{"formula": "W4MoS10", "sg": "R3m", "case": "neutral S vacancy (site 8 of 10), 45-atom cell", "xc": "HSE06+D3(BJ)", "computed width of the largest electronic gap close to EF [eV]": 0.957, "computed energy of the lowest unoccupied state relative to the highest occupied state [eV]": 0.957}
{"formula": "AlInSr3Si2", "sg": "Imm2, orthorhombic", "case": "(010)-oriented surface, d_slab = 9.5 Å", "xc": "r²SCAN+SOC", "remark": "doubtful: it includes the strain energy of another functional's geometry", "surface energy per unit area [J/m2]": 0.86}
{"formula": "parkerite-type Bi2Ni3Se2", "case": "neutral vacancy on the Bi sublattice (site 1 of 2), 28-atom cell, μi = μi(pure element)", "xc": "LDA", "remark": "doubtful: it includes the strain energy of another functional's geometry", "ΔEf [eV]": 1.31}
{"formula": "Mg2Zn3Se3Te2", "sg": "Cm", "case": "neutral Te-on-Se antisite (site 3 of 3), 30-atom cell, from the pure elements", "xc": "PBEsol+D3(BJ)", "remark": "doubtful: it includes the strain energy of another functional's geometry", "ΔEf [eV]": 0.87}
{"formula": "SrO2", "sg": "Cmcm, orthorhombic", "case": "Lu-for-Sr substitution, 1 out of 12", "xc": "PBE0", "remark": "doubtful", "computed width of the largest electronic gap close to EF [eV]": 3.715}
{"formula": "Ta4VCrC4", "sg": "R-3m", "case": "neutral C vacancy (next to 3 Ta and 3 V), 40-atom cell", "xc": "r2SCAN", "near-Fermi-level density of states (DOS, window half-width ≈ 0.4 eV) [states/eV per atom]": 0.391, "degree of spin polarisation around EF [%]": 20.72, "net μ_spin per cell [μ_B]": 7.788, "largest single-site spin moment (m_max) [μ_B]": 2.139}
{"formula": "PbFrSb", "sg": "C2/m, monoclinic", "case": "Sn-for-Sb substitution, 1 out of 12", "xc": "PBEsol", "ΔE_sub [eV]": 0.54}
{"formula": "HfCrP", "sg": "Pnma", "case": "(001) surface, 11.2 Å film", "xc": "PET-OMat-S (machine-learned potential)", "surface energy per unit area [J/m2]": 2.10}